ZnCuLaP2 (01-11) surface (P3m1, trigonal)
functional: r2SCAN
E_surf: 0.59 J m⁻²

Re2CrMgLi2B6P12 (Cm, monoclinic)
functional: HSE06
crystallographic density Dx: 4.67 g/cm3
energy relative to competing phases: 115 meV per atom

kesterite ZnCu2SiTe4
functional: r²SCAN+rVV10
average volume per atom: 26.2 Å3/atom

Zr2Sc (R-3m, rhombohedral)
functional: r2SCAN
modulus of elasticity in shear: 39 GPa
Young's modulus: 100 GPa

VThO4Br (P-1, triclinic)
functional: r²SCAN+rVV10
crystallographic density Dx: 5.75 g/cm3
cohesive energy: 6.50 eV/atom

B2AsP3 (Cmc2_1, orthorhombic)
functional: a learned potential, on a structure that the potential relaxed and DFT didn't
MLIP-relaxed volume (no DFT relaxation): 14.80 Å3/atom
formation energy from a machine-learning potential on its own relaxed structure without DFT relaxation: -0.260 eV/atom
MLIP energy above competing phases (MLIP-relaxed structure, no DFT relaxation): 74 meV per atom

Be3CdTe4 (P-4m2, tetragonal), carriers: holes
functional: a model fitted to full electron-phonon transport (PBEsol, on bands fitted to HSE06's, with spin-orbit coupling)
maximum p-type power factor (direction-averaged, from a model fitted to full matrix elements): 8.4 μW/(cm K²)

Ge2Te3 (P-31m, trigonal)
functional: r2SCAN
magnetic moment: 0.00 μ_B/atom

PbSr3O4 (110) surface (I-43m, cubic)
functional: r2SCAN
E_surf: 0.93 J m⁻²

Bi2DyO4I (P4/mmm, tetragonal)
functional: HSE06
remark: 4f levels left out
calculated min. direct gap: 2.67 eV

dicobalt boride (Co2B) (I4/mcm, tetragonal), (001) slab
functional: r2SCAN
electron work function: 5.15 eV

InFeBi2O6 (Pc, monoclinic)
functional: r²SCAN+U
average volume per atom: 13.3 Å3/atom

B2SeS (P-3m1, trigonal), temperature: 300
functional: r²SCAN+D4
average LTC at 300 K excluding isotope scattering, from r2SCAN Boltzmann transport calculations: 128.21 W/m-K
4-phonon to total scattering rate ratio for heat-carrying modes (phonon BTE, r2SCAN, 300 K): 2.0 %
Λ50 at 300 K (phonon BTE, r2SCAN): 162.8 nm

Cs2BeGeTe4 (Cc)
functional: r2SCAN
electronic dielectric permittivity εel (r2SCAN meta-GGA): 6.04

Lu2BaO4 (Pnma, orthorhombic)
functional: an independent-particle absorption spectrum (r²SCAN, shifted to HSE06's gap)
Δn(ω→0) in the IPA: 0.023
polarization-dependent absorption edge shift: 0.17 eV
static refractive index in the independent-particle approximation: 1.97
high-frequency dielectric constant ε∞ in the independent-particle approximation: 3.90
absorption coefficient at 589 nm: 0.00 per μm
birefringence Δn at 589 nm for a photon energy below the direct gap: 0.025

InSc3O6 (Pcca, orthorhombic)
functional: HSE06
calculated min. direct gap: 5.06 eV